DFT results

WMoP3N (space group Cm) by PBEsol => enthalpy of formation -0.39 eV per atom
Ti3Mo3Co7 (space group R3m) by r²SCAN => enthalpy of formation -0.10 eV per atom
PbZrO3 (space group P4mm) by PBE => enthalpy of formation -2.50 eV per atom
NaNbN2 (space group R-3m) by PBEsol (remark: doubtful: it includes the strain energy of another functional's geometry) => enthalpy of formation -0.92 eV per atom
SbTaC2 (space group P3m1) by PET-MAD-S 1.6 (machine-learned potential) => enthalpy of formation 0.52 eV per atom
LaTiO3 (space group P3m1) by PBE => enthalpy of formation -2.92 eV per atom
chalcopyrite CuGaS2, input structure in space group I-42d by PBE => enthalpy of formation -0.58 eV per atom
YVO3 (space group P6_3/mmc) by PBEsol => enthalpy of formation -2.95 eV per atom
RbSbF6 (space group R-3) by PBEsol => enthalpy of formation -2.57 eV per atom
InBAlAs3 (space group Imm2) by PET-OMAD-S (machine-learned potential) => enthalpy of formation 0.00 eV per atom
Al2InGaO6 (space group R3) by WC (remark: doubtful: it includes the strain energy of another functional's geometry) => enthalpy of formation -2.39 eV per atom
ZrGeO4 (space group P2_1) by LDA => enthalpy of formation -2.88 eV per atom
CoRu2 (space group Fm-3m) by r²SCAN (remark: doubtful: it includes the strain energy of another functional's geometry) => enthalpy of formation 0.75 eV per atom
PtNi6CuAl8 (space group Pmmm) by r²SCAN (remark: doubtful: it includes the strain energy of another functional's geometry) => enthalpy of formation -0.68 eV per atom
Mn2SbCd (space group P-6m2) by PBEsol (remark: doubtful: it includes the strain energy of another functional's geometry) => enthalpy of formation 0.43 eV per atom
ordered ZrGa1.5Al1.5 (space group I-4m2) by r²SCAN (remark: doubtful: it includes the strain energy of another functional's geometry) => enthalpy of formation -0.53 eV per atom
CrW2CN2 (space group Amm2) by LDA => enthalpy of formation -0.65 eV per atom
TiMoN2 (space group P3m1) by PET-OMat-S (machine-learned potential) => enthalpy of formation -0.81 eV per atom
AuGa (space group P3m1) by LDA (remark: doubtful: it includes the strain energy of another functional's geometry) => enthalpy of formation -0.05 eV per atom
GeHfCSn (space group P3m1) by PBEsol => enthalpy of formation 0.43 eV per atom
La2YAlO6 (space group P4/mmm) by MACE-MPA-0 (machine-learned potential) => enthalpy of formation -3.22 eV per atom
InGaNAs (space group P3m1) by PBE+D3 => enthalpy of formation -0.12 eV per atom
γ-Ag3SI by PBEsol (remark: doubtful: it includes the strain energy of another functional's geometry) => enthalpy of formation -0.12 eV per atom
ordered W0.75Mo0.25Te2 (space group Pmm2) by LDA (remark: doubtful: it includes the strain energy of another functional's geometry) => enthalpy of formation -0.09 eV per atom